Simulation summary

aqueous Si-Si bond oxidation by H2O2 with added HCl in the SiH(SiH3)2-SiH3 cluster used to model silicon, 1 mol dm⁻³ preassociated etchant, 3 further water molecules treated explicitly, oxidation in one elementary step by LC-ωPBE-D3(BJ)/SMD//B3LYP-D4 (remark: this method missed its lab check) → Gibbs energy of the transition state relative to the separated reactants (2 Si-O bonds form, Si-Si breaks, O-O breaks and 2 H transfers, 25 °C) 162.4 kJ/mol
aqueous-phase oxidation of the silicon–germanium bond in Si(GeH3)3-GeH3 (a model cluster for SiGe) using H2O2 as the oxidant along with HCl, 1 mol dm⁻³ preassociated etchant, 3 further water molecules treated explicitly, oxidation in one elementary step by ωB97M-V/SMD//B3LYP-D4 (remark: this method missed its lab check; probably too high, as this functional overestimates saddles with a long O-O bond) → G_TS − G_reactants (separated reactants) for forming Si-O and Ge-O, breaking Si-Ge and O-O and transferring 2 H, at 25 °C 151.3 kJ/mol
oxidation of the Al–Sb bond in the AlSb cluster model AlCl2(H2O)-SbH2 by Br2 in aqueous solution, oxidation by a one-step mechanism, 1 mol dm⁻³ etchant, 3 explicit water molecules added by ωB97M-V/SMD//B3LYP-D4 (remark: this method missed its lab check; no saddle was found, so a constrained structure stands in for it; includes the metal's uptake of water; the metal may hold too few waters) → Gibbs energy of the transition state relative to the separated reactants (Sb-Br forms, Al-Sb breaks and Br-Br breaks, 25 °C) 7.9 kJ/mol
aqueous-phase Si–Br bond breaking induced by the OH⁻ ion in Si(SiH3)3–Br (model cluster for halogen-etched silicon), 4 extra explicit H2O, [etchant] = 1 M, direct route, no adduct by ωB97M-V/C-PCM//B3LYP-D4 (remark: this method missed its lab check; no saddle was found, so a constrained structure stands in for it) → free energy of activation (ΔG‡) measured from the separate reactants for Si-Br bond rupture accompanied by Si-O bond formation and hydrogen transfer at 25 °C 32.7 kJ/mol
H3O⁺-mediated hydrolytic rupture of the Zr–N bond of the oxidized zirconium nitride surface model Zr(OH)3-NHZr(OH)3 in aqueous acid, hydrolysis reaction, 3 additional explicit waters, etchant concentration 1 mol/L by r²SCAN-D4/SMD//B3LYP-D4 (remark: this method missed its lab check; includes the metal's uptake of water; the metal may hold too few waters; forms with a further bridge, which can be much lower, were left out) → relative Gibbs free energy of the Zr–N cleavage TS at 25 °C (separated reactants = 0) -116.9 kJ/mol, ΔG of the product complex vs. separated reactants (25 °C) -217.0 kJ/mol
oxidation of the Ge-H bond of GeH(SiH3)2-H (SiGe cluster model) by H2O2(aq) with NH3(aq), 1 mol dm⁻³ preassociated etchant, 3 further water molecules treated explicitly, oxidation in one elementary step by ωB97M-V/SMD//B3LYP-D4 (remark: this method missed its lab check; probably too high, as this functional overestimates saddles with a long O-O bond) → free-energy barrier relative to infinitely separated reactants, Ge-O forms, H-O forms, Ge-H breaks, O-O breaks, H transfer, 25 °C 153.9 kJ/mol
aqueous-phase Si–Cl bond breaking induced by the OH⁻ ion in Si(SiH3)3–Cl (model cluster for halogen-etched silicon), 1 further explicit water, etchant at 1 mol/L, direct path with no adduct by DLPNO-CCSD(T)/CBS//B3LYP-D4 plus ωB97M-V/SMD solvation (remark: this method missed its lab check; no saddle was found, so a constrained structure stands in for it; with so few waters the separated reactants lie too high, so the etchant seems too reactive) → free energy of activation (ΔG‡) measured from the separate reactants for Si-Cl bond rupture accompanied by Si-O bond formation and hydrogen transfer at 25 °C 32.9 kJ/mol
neutral Zn–Te bond hydrolysis in Zn(OH)(H2O)2–TeH (ZnTe cluster model) in water, hydrolytic cleavage in neat water with 3 additional explicit waters by ωB97M-V/C-PCM//B3LYP-D4 (remark: this method missed its lab check; the vibrations don't confirm a saddle; includes the metal's uptake of water; the metal may hold too few waters) → relative Gibbs free energy of the Zn–Te cleavage TS at 25 °C (separated reactants = 0) 37.9 kJ/mol
aqueous-phase Si–Br bond cleavage by H2O in a Si(SiH3)3–Br cluster representing silicon after halogen etching, without additional explicit water molecules, etchant 1 mol L⁻¹, direct path (no adduct) by DLPNO-CCSD(T)/CBS//B3LYP-D4 plus ωB97M-V/SMD solvation (remark: this method missed its lab check; no saddle was found, so a constrained structure stands in for it) → G(TS) − G(separated reactants) at 25 °C for forming Si-O and breaking Si-Br 117.4 kJ/mol
Ti(OH)3-OSi(OH)3 + OH⁻ reaction in water (Ti–O bond breaking, Ti silicate cluster model), hydrolysis reaction, 3 additional explicit waters, etchant concentration 1 mol/L by ωB97M-V/SMD//B3LYP-D4 (remark: this method missed its lab check; the vibrations don't confirm a saddle; includes the metal's uptake of water; the metal may hold too few waters; forms with a further bridge, which can be much lower, were left out) → relative Gibbs free energy of the Ti–O cleavage TS at 25 °C (separated reactants = 0) -20.0 kJ/mol